Simulation summary

* ordered W0.5Mo0.5Se2, 2D sheet: HSE06@PBE calculated band-gap energy 2.02 eV
* ordered In0.5Al0.5As (space group Amm2), using the InAlSb2 cell parameters: PW91 (remark: doubtful: it relaxed to a cell whose proportions differ from the given one's by over 8%) calculated band-gap energy 0.00 eV
* Cu2SSe (space group P-6m2): PBEsol volume per atom 15.3 Å^3/atom
* yttrium phosphide (space group Fm-3m): PBEsol Hill-averaged Poisson ratio 0.225, polycrystalline P-wave velocity 6.203 km/s, polycrystalline transverse sound velocity 3.695 km/s, Debye characteristic temperature from elastic data 434.6 K
* InO3Sc (space group R-3), (0001) biaxial strain, ε = +0.5%: HSE06 calculated band-gap energy 4.51 eV
* GeNiPt (space group P63/mmc): PBEsol lattice parameter a 4.086 angstrom, length of lattice vector c 5.484 angstrom, density 13.67 g/cm^3, nearest-neighbor distance averaged over all atoms 2.482 angstrom
* TiRe3S4Te4 (space group R3m): r2SCAN volume per atom 22.5 Å^3/atom
* O6Pb2ReW (space group Fm-3m): PBEsol electronic DOS in a window of about ±0.2 eV centered on the Fermi energy 0.445 states/eV per atom, spin polarization near the Fermi level -4.74 %, largest on-site spin moment 0.304 μB
* 3R-molybdenum diselenide: LDA (VWN) directionally averaged hole effective mass (harmonic mean) 0.893 m₀ [experiment: MoSe2 (phase not stated): hole mass 0.67 m_e (monolayer, spin-resolved, lighter of two spin-split valence bands)]
* silica (space group P1), (001) biaxial strain, ε = -0.5%: LDA CBM effective mass 2.62 m₀ [experiment: SiO2 (amorphous): electron mass 0.5 m_e (film, tunnelling effective mass, thermally grown thin oxide, Fowler-Nordheim tunnelling)]
* KAgO (space group I4/mmm): PBEsol bulk elastic modulus 33 GPa
* CaO6Sc2Zr (space group R32): PBEsol directionally averaged hole effective mass (harmonic mean) 0.783 m₀
* ordered In0.375Al0.625N (space group P3m1): HSE06@PBE calculated minimum vertical band gap 1.486 eV
* Ge2SeTe, sheet: r2SCAN CBM depth below vacuum 3.57 eV
* Al2O6SrTi (space group P4/mmm): MACE-MPA-0 (machine-learned potential) bulk elastic modulus 184 GPa
* BrCl2Cs3 (space group P-6m2): PET-MAD-S 1.6 (machine-learned potential) volume per atom 44.3 Å^3/atom